Calculated properties

## Al/H co-substituted polar orthorhombic ZrO2, Al at 6.25% of the cation sublattice and H at 3.12% of the anion sublattice, fully relaxed, single Zr30Al2O62H2 SQS
r²SCAN+rVV10 results
average transverse effective charge Z*T of Al: 3.47 e
average transverse effective charge Z*T of Zr: 5.31 e
average transverse effective charge Z*T of O: -2.65 e
average transverse effective charge Z*T of H: -0.89 e